DFT results

Within r²SCAN on r²SCAN+rVV10 geometries, a freestanding (100)-oriented ZrO$_2$ thin film 6 cation layers thick, cut from the ferroelectric orthorhombic Pca2_1 phase (clean 1×2 slab, polar direction c, 1 V_O and 2 substitutional In on Zr sites per 51 Å² cell, dopants in cation layer 2 (surface = 1)) (remark: not checked against measurements) is found to have a solution energy per indium atom from bixbyite In$_2$O$_3$, releasing monoclinic ZrO$_2$ of 0.720 eV per In and a dopant-induced shift in the vacuum-level step ΔE$_{vac}$ (dopant side minus far side) of 0.17 eV.